BaBr6CsKMn in P3m1, No. 156 / B1WC (remark: doubtful: it includes the strain energy of another functional's geometry) / mixing energy relative to Cs2BaMnBr6 and K2BaMnBr6 in the P-3m1 structure 0.697 meV atom⁻¹
HNaSe in P2_1/m, No. 11 / TASK / computed direct gap Eg,dir 4.734 eV
B2W3 in P4/mbm, No. 127 / HSE06 hybrid DFT / formation energy from the elements -0.28 eV/atom
As2Se3 in C2/m, No. 12 / HSE12 / computed band gap 1.24 eV [measured: As2Se3 (amorphous): optical gap 1.76 eV (300 K, liquid quenched)]
AuFe4Sc in F-43m, No. 216 / r2SCAN meta-GGA / softest optical mode frequency at q = 0 (negative if unstable) 107.7 cm^-1
Cd2O8Zr3 in C2/m, No. 12 / DFT (PBEsol) / mean atomic volume 14.0 Å³/atom
AlInMgSe4 in I-4, No. 82, (110) biaxial strain, ε = +1% / DD-RSH-CAM / computed direct gap Eg,dir 3.319 eV
N5NbTa4 in P-6m2, No. 187 / HSE06 hybrid DFT / electronic density of states near the Fermi level (within about 0.2 eV) 0.023 states/eV per atom